G0W0 with spin-orbit coupling run on Ba₃O₅Si (I4/mcm) finished: calculated E_gap = 5.7 eV